DFT results

Crystal	Space group	Case	Theory	Remark	Result	lab value
the reaction MoO(NH2)Cl* → MoO(HCl)(NH)* on Mo/N-terminated β-Mo2N(001)	-	-	optB88-vdW//rev-vdW-DF2	the same calculation in rev-vdW-DF2 missed its lab check	transition-state energy relative to the adsorbed reactant 3.00 eV	-
elementary step cyclo[CCCH2CH2CCHCHCH2]* → cyclo[CCCH2CHCCHCHCH2]* + H* on the Rh(211) surface	-	-	optB88-vdW//rev-vdW-DF2	the same calculation in rev-vdW-DF2 missed its lab check	transition-state energy relative to the adsorbed reactant 0.69 eV	-
first intermediate in the aqueous cleavage of the Si-Ge bond of Si(OSiH3)(GeH3)2-GeH3 (a cluster model of SiGe under its native oxide) by F⁻	-	3 further explicit waters, etchant at 1 mol/L, associative path; at this point: adduct	B3LYP-D4/C-PCM	-	r(Si–Ge_leaving) 2.402 Å; new Si–F bond length 1.830 Å; angle between the newly formed bond and the leaving-group bond 91 deg	-
Si dangling bond (backed by three O) with B in place of the Si near the interface of SiO2 on Si0.75Ge0.25(110) strained to Si	-	4.3 Å from interface 2 on the amorphous SiO2 side	HISS	one site in one model; shallow levels aren't counted	lowest-energy charge state over the entire Si0.75Ge0.25 bandgap 0.00 e	-
O3/GaAs(110) adsorption system with a bare substrate	-	undissociated, 0.74 molecules/nm²	rev-vdW-DF2//r2SCAN+rVV10	the same calculation in r2SCAN+rVV10 missed its lab check; at best metastable, as a reacted form is lower in r2SCAN+rVV10; a bond of the surface opens	energy of adsorption, negative when adsorption is favorable -2.22 eV	-
amorphous oxide of Ga and Zn in the atomic ratio 1:1	-	O atom (bonded to 2 Ga and 1 Zn; 2.13 Å from the defect) at an O vacancy holding two H (charge +2; as one H on metal and a hydroxyl; the missing O was bonded to 2 Ga and 2 Zn; nearest metals Ga at 1.8 Å, Zn at 2.6 Å, Zn at 2.9 Å, Ga at 3.0 Å and Zn at 3.1 Å)	DFT (r2SCAN)	not checked against measurements; a learned potential made the glass; without the cell's charged background, about 0.2 eV higher per unit of positive charge; with the core hole its sign may differ	O 1s XPS binding energy shift (initial-state approximation) referenced to the mean of all O sites in the defect-free film 0.08 eV; O 1s BE shift (initial state only, same atom, defective minus pristine) 0.06 eV	-
HfCl4 on unpassivated amorphous HfO2	-	undissociated, 0.84 molecules/nm²	r2SCAN+rVV10	partly dissociated, with a bond stretched by over 18%; one small patch, and a learned potential made the glass; at best metastable, as a reacted form is lower in r2SCAN+rVV10	adsorbate charge state from Bader charge analysis (net charge, electron gain negative) -0.10 e; adsorption-induced vacuum level shift 1.06 eV	-
amorphous InGaZnO_x (In/Ga/Zn molar ratio 1/3/6)	-	O atom (bonded to 1 In, 1 Ga and 1 Zn; 3.00 Å from the defect) at interstitial H (charge -1; as a hydroxyl; nearest metals Ga at 2.4 Å, Zn at 2.6 Å, In at 2.7 Å, In at 2.7 Å and Zn at 3.0 Å)	DFT (r2SCAN)	such values missed their lab check; a learned potential made the glass; metals trap two of the electrons, and in HSE06 such forms are almost never as stable as charge +1	electric quadrupole coupling constant C_Q of the O-17 nucleus 2.41 MHz; electric field gradient asymmetry parameter 0.67	-
CH3NC(CH3)NCH2 adsorbate on Ni-terminated δ-Ni2Si(100) (lattice axes b < a < c)	-	-	rev-vdW-DF2	this method missed its lab check on binding energies	harmonic free energy of adsorption at 10 Pa and 200 °C -1.29 eV; harmonic free energy of adsorption at 10 Pa and 300 °C -1.00 eV; harmonic free energy of adsorption at 10 Pa and 400 °C -0.71 eV	-
gas-phase reaction BHF2 → BF2 + H	-	-	r2SCAN-D4//PBE0-D3(BJ)	not checked against measurements	BDE_298 431.7 kJ mol⁻¹	-
4H-SiC	P6_3mc, No. 186	B-F pair (B_C–F_C), lowest-energy structure taken separately for each charge	hybrid DFT (HSE06)	not checked against measurements	hydrostatic strain-induced shift in formation energy for charge state q = 0 at ΔV/V = -1.5% 190 meV; hydrostatic strain-induced shift in formation energy for charge state q = 0 at ΔV/V = +1.5% -192 meV; change in defect formation energy at -2% biaxial strain in the (001) plane for charge state 0 251 meV; change in defect formation energy at +2% biaxial strain in the (001) plane for charge state 0 -394 meV; formation enthalpy change of the defect in charge state 0 with uniaxial loading along [100] to -1% strain, preferred orientation -96 meV; formation enthalpy change of the defect in charge state 0 with uniaxial loading along [100] to +1% strain, preferred orientation -155 meV	-
gaseous InHI2	-	name: hydridodiiodoindium	ωB97X-D3(BJ)	-	Hirshfeld charge on In 0.45 e; Hirshfeld charge on H -0.10 e; Hirshfeld net atomic charge on each iodine -0.17 e	-
Cu (111), bare	-	octylphosphonic acid adsorbed, lateral cell area: 1.48 nm²	r2SCAN+rVV10	crowded by its periodic images	shortest adsorbate–surface O–Cu distance (O of the adsorbate, Cu of the surface) 2.02 Å; net Bader charge of the adsorbed molecule -0.09 e	-
bare (111)-oriented iridium surface	-	surface Ir atom (bonded to 9 Ir, and to Cl and Si of the adsorbate; level with the adsorbate-free surface's top heavy atom) beside reacted SiH2Cl2 (split into Cl2Si (on Ir) and 2 × H (on Ir)), surface coverage 0.98 nm⁻²	r2SCAN+rVV10	other products may be lower	smallest bonded Ir–Ir distance 2.68 Å; longest Ir–Ir bond length 2.80 Å; surface–adsorbate Ir–Cl bond length 2.65 Å; surface–adsorbate Ir–Si bond length 2.91 Å	-
wurtzite CoO(0001) with 5.7 bridging OH per nm² (a model of cobalt's native oxide) versus methylated amorphous SiO2 (a model of SiOCH), with 2.8 Si-CH3 and 1.4 OH per nm²	-	initial uptake of bis(ethylcyclopentadienyl)ruthenium with no inhibitor, precursor pressure at the surface 10 Pa	transition-state theory on r2SCAN+rVV10 (no better than guessing on published processes)	this method missed its lab check on sticking probabilities; first steps on ideal surfaces, not a film's selectivity; one patch of a glass that a learned potential made; the limits are for a further step that takes 1 s or no time; the slab may have a lower form; this approach missed its lab check on selectivity; uptake on SiOCH may be too high; uptake on oxidised Co may be too high	lower-bound log₁₀ uptake-rate ratio, oxidised Co/SiOCH, at 150 °C 11.7; upper limit of lg(R_Co,ox/R_SiOCH) at T = 150 °C 15.6	-
reaction Al(CH3CH(CH2)CH3)3Cl* + Ni(tmeda)Cl* → Ni(CH3CH(CH2)CH3)(tmeda)Cl* + Al(CH3CH(CH2)CH3)2Cl* on Al/Ni-terminated NiAl(110)	-	tmeda: tetramethylethylenediamine	r2SCAN+rVV10//rev-vdW-DF2	this method puts whole depositions too far uphill	reaction energy with each species adsorbed separately 0.20 eV	-
diamond cubic Si	Fd-3m	Al on Si's site next to Te on Si's site, charge +1	DFT (r2SCAN)	such values missed their lab check; one k-point can split like atoms by about 0.3 eV; the frozen core may make Si's shifts 10 to 20% too large	Si 2p binding-energy shift from the defect-free crystal in the initial-state approximation (average of 3 atoms 3.0 Å from the defect center) -0.24 eV; Si 2p binding-energy shift from the defect-free crystal in the initial-state approximation (average of 3 atoms 3.3 Å from the defect center) 1.03 eV; Si 2p binding-energy shift from the defect-free crystal in the initial-state approximation (average of 2 atoms 4.0 Å from the defect center) 0.21 eV; Si 2p binding-energy shift from the defect-free crystal in the initial-state approximation (average of 2 atoms 4.1 Å from the defect center) 0.39 eV; Si 2p binding-energy shift from the defect-free crystal in the initial-state approximation (average of 3 atoms 4.8 Å from the defect center) 0.13 eV; Si 2p binding-energy shift from the defect-free crystal in the initial-state approximation (average of 3 atoms 5.0 Å from the defect center) 0.40 eV	-
gas-phase ion-pair formation e⁻ + ZrCl2(NEt2) → ZrCl2⁻ + NEt2⁺ (rearranged) + e⁻	-	-	PBE0-D3(BJ)//ωB97X-D3(BJ)	not checked against measurements	thermochemical threshold at 0 K 7.90 eV	-
zinc-blende BAs	-	Sb substituting for B (Sb_B), defect charge +1, spin moment 1 μ_B, 1×10²⁰ defects per cm³, phonon-electron scattering not included	r2SCAN + T-matrix and Boltzmann transport	this method missed its lab check on dopants that give free carriers; leaves out scattering by the defect's spin or reorientation	lattice thermal conductivity κ_L at 300 K in the mass-only approximation for defect scattering 143 W/mK; κ_L (300 K, defect IFC perturbation only) 133 W/mK	-
wz-AlN with a cation-site Y concentration of 33.3%	-	(0001) film, biaxial strain ε = -2%, one quasi-random cation arrangement in an Al32Y16N48 cell	r2SCAN+rVV10	-	effective coordination number around Al 3.9; mean interatomic distance from Al to its bonded neighbors 1.909 Å; effective coordination number around Y 4.0; mean interatomic distance from Y to its bonded neighbors 2.213 Å; effective coordination number around N 3.4; mean interatomic distance from N to its bonded neighbors 1.952 Å	-
θ-CuGa2	-	-	DFT-PBEsol	-	unit-cell edge length a 2.8019 Å; unit-cell edge length c 5.7466 Å	a = 2.83, c = 5.84 Å (tetragonal, 3-atom cell)
low-density non-crystalline InGaZnO4 (mass density 5.24 g/cm³)	-	O atom (bonded to 1 In, 1 Ga and 1 Zn at 1.83 to 2.13 Å), pristine, quenched model 3	HSE06 on r2SCAN geometries	such values missed their lab check; a learned potential made the glass	electric quadrupole coupling constant C_Q of the O-17 nucleus 4.92 MHz	-
Ag	Fm-3m	Zr on Ag's site at the top of the slip by 1/6[11-2] on (111)	PBEsol on r2SCAN geometries	not checked against measurements	segregation energy at the site closest to the fault plane (negative = bound) 0.003 eV; minimum segregation energy among sites near the fault, negative if attractive 0.006 eV	-
O-deficient, La-doped monoclinic ZrO2 (P21/c), 6.25% of cation sites holding La and 1.56% of O sites empty for charge neutrality	-	polar-phase (001) in-plane lattice, ε_∥ = +3%, this phase in its lowest-energy epitaxial orientation, single quasirandom Zr30La2O63 supercell	HSE06 on r2SCAN+rVV10 geometries	not checked against measurements	calculated band-gap energy (counting any defect levels) 5.00 eV	-